Calculated properties

r2SCAN predicts that SiGe:C (F-43m, N_C = 7.3×10²⁰ cm⁻³, 3.12% of Si sites) (ordered alloy, periodic array of neutral dopants, at the undoped r2SCAN lattice, no spin-orbit coupling) (remark: the same calculation in HSE06 missed its lab check; other states lie between the host-like edges) has a calculated Δ(EC − EV) on doping for the host-like band edges of -0.005 eV. TASK on r2SCAN geometries gives SnO2 (P42/mnm) with Mo on 4.17% of the Sn sites (1.1×10²¹ cm⁻³) (periodic array of neutral dopants, at the undoped r2SCAN lattice, no spin-orbit coupling) (remark: the same calculation in HSE06 missed its lab check; other states lie between the host-like edges) a calculated Δ(EC − EV) on doping for the host-like band edges of 0.140 eV. HSE06 on r2SCAN geometries gives Ge:Sn (Fd-3m, [Sn] = 3.4×10²⁰ cm⁻³, 0.781% of Ge sites) (periodic array of neutral dopants, at the undoped r2SCAN lattice, no spin-orbit coupling, conduction band edge taken at L) (remark: this method missed its lab check; other states lie between the host-like edges; the band edge that is followed isn't the host's outermost in this method) a calculated Δ(EC − EV) on doping for the host-like band edges of -0.002 eV. HSE06 on r2SCAN geometries gives SiGe:P (F-43m, N_P = 8.7×10²⁰ cm⁻³, 3.7% of Si sites) (ordered alloy, periodic array of neutral dopants, at the undoped r2SCAN lattice, no spin-orbit coupling) (remark: this method missed its lab check) a calculated Δ(EC − EV) on doping for the host-like band edges of -0.015 eV.